First-principles data

With PBEsol, we obtain for monoclinic Ba2CaB2SeS5 (space group Cm, no. 8) a hole mass (harmonic mean over directions) of 0.719 m_e, a shear modulus (Hill average) of 17.08 GPa, a Young's modulus (Hill average) of 45.18 GPa, a highest zone-centre vibration of the computed cell of 853.0 cm⁻¹, an energy of mixing from Ba2CaB2S6 and Ba2CaB2Se6 in the C2/m structure of 0.035 meV/atom and a Poisson's ratio (Hill average) of 0.323. Calculations on LaAl3 (space group Pm-3m) with vdW-DF2 yield an energy relative to the P63/mmc structure of 175.5 meV/atom.